[PBEsol] W-Mn-Pt-Ni compound W2MnPtNi2 (P4mm, no. 99) (remark: not the ground state): elastic constant C13 = 189.2 GPa, elastic constant C33 = 367.2 GPa, elastic constant C44 = 126.8 GPa, largest spin moment on one atom = 2.218 μB, Poisson's ratio (Hill average) = 0.336, longitudinal speed of sound in a polycrystal = 5.004 km/s
[HSE06] titanium bismuth arsenide Ti2BiAs (R-3m, no. 166), in the Zr2BiAs lattice: elastic constant C13 = 20.24 GPa, elastic constant C33 = 88.30 GPa, elastic constant C44 = 26.09 GPa, Poisson's ratio (Hill average) = 0.286, longitudinal speed of sound in a polycrystal = 3.377 km/s, transverse speed of sound in a polycrystal = 1.848 km/s
[HSEsol] V2PdAu (P4/mmm), on the lattice of V2PdCu: elastic constant C13 = 257.0 GPa, elastic constant C33 = 504.7 GPa, elastic constant C44 = 182.4 GPa, Poisson's ratio (Hill average) = 0.323
[HSE06+D3(BJ)] NbS2H (R3m, no. 160): elastic constant C13 = 12.36 GPa, elastic constant C33 = 71.37 GPa, elastic constant C44 = 23.60 GPa, Poisson's ratio (Hill average) = 0.220